Computed values

HSE06 predicts that C2 Ge3 Nb1 Si4 (Imm2) (remark: without LO-TO splitting) has a top optical phonon of 804 cm-1.
PBEsol gives Mg2 S1 Te1 (P3m1) (-3% uniaxial deformation along [0001]) (remark: without LO-TO splitting) a top optical phonon of 368 cm-1.
r2SCAN+rVV10 gives Ag2 S4 W1 (I4̄2m) (remark: without LO-TO splitting) a top optical phonon of 452 cm-1.
HSE06 gives Ba2 O6 Pb1 Sn1 (C2/m) (uniaxially strained by +2% along [100], zero transverse strain) (remark: without LO-TO splitting) a top optical phonon of 693 cm-1.
HSE06 predicts that Ba1 Ge3 Pd1 (I4mm) (remark: without LO-TO splitting) has a top optical phonon of 192 cm-1.
PBEsol predicts that Cu3 Ni2 (P3̄m1) (remark: without LO-TO splitting) has a top optical phonon of 306 cm-1.
PBEsol gives MgHgZnCdTe4 (Cm) (-3% biaxial strain in the (010) plane) (remark: without LO-TO splitting) a top optical phonon of 260 cm-1.
r2SCAN gives Hf1 O8 Ti1 Zr2 (Pm) (remark: without LO-TO splitting) a top optical phonon of 972 cm-1.